Calculated properties

When SrPd₂Al₃ (Cmcm, no. 63) is calculated with r²SCAN, the volume is 19 Å³/atom.